According to ωB97M-V//ωB97X-D3(BJ), the gas-phase dissociation InMe3(C2H4)⁺ → InMe2(C2H4)⁺ + CH3 (remark: not checked against measurements) has a dissociation energy at 0 K of 0.44 eV. At the ωB97M-V//ωB97X-D3(BJ) level, the gas-phase dissociation GeCl3(Me-amd)⁺ → GeCl3 + Me-amd⁺ (rearranged) (Me-amd: N,N'-dimethylacetamidinato) (remark: not checked against measurements) shows a dissociation energy at 0 K of 3.16 eV. At the ωB97M-V//ωB97X-D3(BJ) level, the gas-phase dissociation ZnH(OiPr)⁻ → ZnH + OiPr⁻ (remark: not checked against measurements; the ion is at best metastable) shows a dissociation energy at 0 K of 1.96 eV. According to ωB97M-V//ωB97X-D3(BJ), the gas-phase dissociation Ru(CO)3(OH2)⁺ → Ru(CO)2(OH2)⁺ + CO (remark: not checked against measurements; far from the other functionals) has a dissociation energy at 0 K of 1.44 eV. According to ωB97M-V//ωB97X-D3(BJ), the gas-phase dissociation HfCl2⁻ → HfCl + Cl⁻ (remark: not checked against measurements) has a dissociation energy at 0 K of 2.93 eV. According to ωB97M-V//ωB97X-D3(BJ), the gas-phase dissociation Si(CH2tBu)F3⁺ (in loosely held pieces) → SiF3 + CH2tBu⁺ (rearranged) (remark: not checked against measurements) has a dissociation energy at 0 K of 0.90 eV. At the ωB97M-V//ωB97X-D3(BJ) level, the gas-phase dissociation AlCl2(NEtMe)⁺ → AlCl2 + NEtMe⁺ (rearranged) (remark: not checked against measurements) shows a dissociation energy at 0 K of 0.93 eV. At the ωB97M-V//ωB97X-D3(BJ) level, the gas-phase dissociation TiFCl2⁻ → TiFCl + Cl⁻ (remark: not checked against measurements) shows a dissociation energy at 0 K of 2.86 eV. According to ωB97M-V//ωB97X-D3(BJ), the gas-phase dissociation MoOS2⁻ → MoOS⁻ + S (remark: not checked against measurements; unsure, as CCSD(T) disagrees) has a dissociation energy at 0 K of 5.20 eV. At the ωB97M-V//ωB97X-D3(BJ) level, F loss from CHFClBr⁺ to give CHClBr⁺ in the gas phase (remark: not checked against measurements) shows a dissociation energy at 0 K of 2.08 eV. According to ωB97M-V//ωB97X-D3(BJ), the gas-phase dissociation MoPhF5⁺ (rearranged) → MoPhF4 + F⁺ (remark: not checked against measurements) has a dissociation energy at 0 K of 12.43 eV. According to ωB97M-V//ωB97X-D3(BJ), the gas-phase dissociation AlMe2(SiH3)⁻ → AlMe2 + SiH3⁻ (remark: not checked against measurements) has a dissociation energy at 0 K of 1.99 eV. According to ωB97M-V//ωB97X-D3(BJ), the gas-phase dissociation SiCl3(OMe)⁺ → SiCl2(OMe)⁺ + Cl (remark: not checked against measurements) has a dissociation energy at 0 K of 1.43 eV. At the ωB97M-V//ωB97X-D3(BJ) level, the gas-phase dissociation InMe2(NHtBu)⁺ → InMe(NHtBu) + CH3⁺ (remark: not checked against measurements) shows a dissociation energy at 0 K of 5.28 eV. At the ωB97M-V//ωB97X-D3(BJ) level, the gas-phase dissociation SiF3(acac)⁺ (rearranged) → SiF3 + acac⁺ (rearranged) (acac: acetylacetonato) (remark: not checked against measurements) shows a dissociation energy at 0 K of 3.73 eV. According to ωB97M-V//ωB97X-D3(BJ), the gas-phase dissociation AlMe2(hfac)⁺ → AlMe(hfac) + CH3⁺ (hfac: hexafluoroacetylacetonato) (remark: not checked against measurements) has a dissociation energy at 0 K of 3.53 eV. According to ωB97M-V//ωB97X-D3(BJ), the gas-phase dissociation MoO2Cl(OiPr)⁻ → MoOCl(OiPr)⁻ + O (remark: not checked against measurements) has a dissociation energy at 0 K of 6.49 eV. At the ωB97M-V//ωB97X-D3(BJ) level, the gas-phase dissociation AlH3(PMe3)⁺ (in loosely held pieces) → AlH2(PMe3) + H⁺ (remark: not checked against measurements) shows a dissociation energy at 0 K of 9.28 eV. According to ωB97M-V//ωB97X-D3(BJ), the gas-phase dissociation C5Me5⁺ → C9H12⁺ (SMILES CC1=C(C)C(C)=C(C)[C]1) + CH3 (parent molecule: pentamethylcyclopentadienyl radical) (remark: not checked against measurements; a ground state's spin is unsure) has a dissociation energy at 0 K of 4.88 eV. According to ωB97M-V//ωB97X-D3(BJ), the gas-phase dissociation Se(OMe)⁻ → Se⁻ + OCH3 (remark: not checked against measurements) has a dissociation energy at 0 K of 2.16 eV. At the ωB97M-V//ωB97X-D3(BJ) level, the Cl⁻ + Si(OH)3 dissociation channel of the weakly bound gas-phase adduct SiCl(OH)3⁻ (remark: not checked against measurements; the ion is at best metastable) shows a dissociation energy at 0 K of 1.25 eV. At the ωB97M-V//ωB97X-D3(BJ) level, W(CO)2(NH3)⁺ → W(CO)(NH3)⁺ + CO (gas phase) (remark: not checked against measurements) shows a dissociation energy at 0 K of 1.49 eV. According to ωB97M-V//ωB97X-D3(BJ), Ir(O2CH)2⁺ → Ir(O2CH)⁺ + O2CH (gas phase) (remark: not checked against measurements) has a dissociation energy at 0 K of 4.37 eV. At the ωB97M-V//ωB97X-D3(BJ) level, H loss from AlH2(NiPr2)⁺ to give AlH(NiPr2)⁺ in the gas phase (remark: not checked against measurements) shows a dissociation energy at 0 K of 1.83 eV.